We ran r2SCAN+SOC on the (110) surface of RuPt5Pd4 [#123] (t_film = 7.7 Å) (remark: doubtful) and found that its density of states within about 0.2 eV of the Fermi level is 1.391 states/eV per atom.